DFT results

Within r²SCAN, Nb4NiGa (P4/mcc, tetragonal) is found to have a main component V_zz of the EFG tensor at Nb of 4.54 ×10²¹ V/m², a η_Q(Nb) of 0.44, a Nb NQCC (absolute value) of 35.1 MHz, a highest Nb NQR frequency of 5.76 MHz, a main component V_zz of the EFG tensor at Ni of 6.01 ×10²¹ V/m² and a η_Q(Ni) of 0.00.
Within r2SCAN+rVV10, C13H12AlCl3N2 (P-1, triclinic) is found to have a main component V_zz of the EFG tensor at Al of -1.23 ×10²¹ V/m², a η_Q(Al) of 0.81, an Al NQCC (absolute value) of 4.35 MHz and a highest Al NQR frequency of 1.19 MHz.
Mg2SnTa2O8 (C2/c, monoclinic) was studied in r²SCAN, where its main component V_zz of the EFG tensor at Ta equals 22.2 ×10²¹ V/m², its η_Q(Ta) equals 0.67, its Ta NQCC (absolute value) equals 1704 MHz and its highest Ta NQR frequency equals 348 MHz.
AgInZrTe3 (P21/m) was studied in r2SCAN+rVV10, where its main component V_zz of the EFG tensor at Zr equals -3.94 ×10²¹ V/m², its η_Q(Zr) equals 0.19, its Zr NQCC (absolute value) equals 16.8 MHz and its highest Zr NQR frequency equals 5.00 MHz.
Ti2Ga (P6_3/mmc, hexagonal) was studied in r²SCAN, where its main component V_zz of the EFG tensor at Ga equals 2.06 ×10²¹ V/m², its η_Q(Ga) equals 0.00, its Ga NQCC (absolute value) equals 8.53 MHz and its highest Ga NQR frequency equals 4.26 MHz.
Mg3AgZn (Pmmn, orthorhombic) was studied in r²SCAN, where its main component V_zz of the EFG tensor at Ag equals -4.79 ×10²¹ V/m², its η_Q(Ag) equals 0.98, its main component V_zz of the EFG tensor at Zn equals 3.13 ×10²¹ V/m², its η_Q(Zn) equals 0.64, its Zn NQCC (absolute value) equals 9.22 MHz and its highest Zn NQR frequency equals 2.59 MHz.
Within r²SCAN, ScZrPd14 (P4/mmm, tetragonal) is found to have a main component V_zz of the EFG tensor at Sc of -0.39 ×10²¹ V/m², a η_Q(Sc) of 0.00, a Sc NQCC (absolute value) of 2.05 MHz, a highest Sc NQR frequency of 0.440 MHz, a main component V_zz of the EFG tensor at Zr of -1.37 ×10²¹ V/m² and a η_Q(Zr) of 0.00.
Within r²SCAN, TiAl2Si (I4/mmm) is found to have a main component V_zz of the EFG tensor at Ti of -3.53 ×10²¹ V/m², a η_Q(Ti) of 0.00, a Ti NQCC (absolute value) of 21.1 MHz, a highest Ti NQR frequency of 4.52 MHz, a main component V_zz of the EFG tensor at Al of 0.31 ×10²¹ V/m² and a η_Q(Al) of 0.00.